DFT results

L12 PdCu3 [Pm-3m], -1.5% uniaxial strain along [110] / r2SCAN (remark: doubtful: the k-mesh, or the interpolation on it, may be too coarse) / density of states within about 0.2 eV of the Fermi energy 0.353 states/eV per atom / mean carrier speed at the Fermi energy 7.356 10⁵ m/s
monoclinic Na2LuScTe4 [P2/m] / PET-OMat-S (machine-learned potential) / K0 31 GPa
triclinic C10H10Cl2HgN6O2 [P-1], pressurized to 6 GPa / PET-OMAD-S+D3(BJ) (machine-learned potential) (remark: without LO-TO splitting) / highest phonon wavenumber at q = 0 (without LO–TO splitting) 3269 1/cm
orthorhombic LaO3 [Cmcm] / MACE-MPA-0 (machine-learned potential) / atomic volume 13.7 A^3/atom
trigonal Ti3Mo3CN5 [P3m1] / PET-OMat-S (machine-learned potential) (remark: without LO-TO splitting) / highest phonon wavenumber at q = 0 (without LO–TO splitting) 672 1/cm
Rb3VSeTe3 [R3m] / DD-PBE0 / calculated minimum direct band gap 1.792 eV
Ta4Cr2C3 [P3m1] / PBEsol / min. optical phonon freq. at Γ (imag. as negative) 58.50 1/cm
tetragonal BaMn2In2 [I4/mmm] / r2SCAN / atomic volume 27.3 A^3/atom
orthorhombic Ni5Ag3 [Fmmm], uniaxially strained by -1.2% along [100] / r2SCAN / net spin moment 0.38 μB/atom
orthorhombic MnPtCo3Ni3 [Amm2], (010) plane strained biaxially by +1% / PBEsol / density of states within about 0.2 eV of the Fermi energy 1.178 states/eV per atom / spin polarisation in the vicinity of the Fermi level -32.71 % / maximum site-projected spin moment 2.945 μB / elastic strain energy 1.134 meV/atom / average in-plane stress (σxx + σyy)/2 (tensile > 0) 1.974 GPa
tetragonal Nb5Se4 [I4/m] / r2SCAN / atomic volume 18.9 A^3/atom
monoclinic ScCoBC [Pm], Pm configuration, 100% heteroatomic pairs / PBEsol / E_form -0.39 eV per atom
orthorhombic PtAgCuAl [Pmmm] / EAM (force field) (remark: doubtful: it relaxed to a cell whose proportions differ from the given one's by over 8%; without LO-TO splitting) / highest phonon wavenumber at q = 0 (without LO–TO splitting) 296 1/cm
tetragonal Nb2Co5NiAl4 [I4/mmm] / r2SCAN+rVV10 / E_form -0.39 eV per atom
monoclinic ordered RbTe0.75Se0.25 [Pm], (001) plane strained biaxially by -1.5% / rMS-RPBEl / hole eff. mass (directional harmonic avg.) 0.718 m0
BeZn4Se5 [I-4] / r2SCAN / E_form -0.86 eV per atom
tetragonal Hf4NiGa [P4/mcc] / HSE06 / atomic volume 19.0 A^3/atom
trigonal ordered PtS0.2Se0.8Te [P3m1] / r2SCAN+rVV10 / lattice parameter a 3.894 Å / unit-cell parameter c 25.57 Å / density 9.701 g/cm3 / ⟨dNN⟩ 2.602 Å
Co6Pt2FeNi [Amm2] / PBEsol / net spin moment 1.39 μB/atom
cubic Ta3Os [Pm-3n] / HSE06 / density of states within about 0.2 eV of the Fermi energy 0.451 states/eV per atom
Al4SnSe8 [R3m] / PET-MAD-S 1.6 (machine-learned potential) / E_form -0.83 eV per atom
C12H4I4O2S4 [P-1] / r2SCAN+D3(BJ) / maximum first-shell H–neighbour separation r_max 1.080 Å
Mg2Zn3S2Te3 [R3m], -3% uniaxial strain along [1-100], other dimensions held / PBEsol / hole eff. mass (directional harmonic avg.) 0.274 m0 / elastic strain energy 6.469 meV/atom / uniaxial stress σ (positive in tension) -2.576 GPa
trigonal GeSn2 [P-3m1] / r2SCAN / density 5.522 g/cm3 / ⟨dNN⟩ 2.669 Å / lattice parameter a 4.427 Å / unit-cell parameter c 21.98 Å / average of the 4 shortest interatomic distances from the Sn site 2.776 Å